{"compound": "an O vacancy with added NH near the interface of amorphous HfO2 on amorphous In2O3", "system": "5.4 Å into the amorphous HfO2 from interface 1", "method": "r²SCAN", "remark": "one site in one model; a metastable level in HSE06; the passivant doesn't stay bonded at the defect; the defect moves or rebonds away from this site; a nearby site is lower; a lower state of another sort isn't counted; includes a wider rearrangement of the stack; its depth differs with its charge; the same calculation in HSE06 missed its lab check", "+3/+2 trap level above the valence band edge of amorphous In2O3 [eV]": 0.56}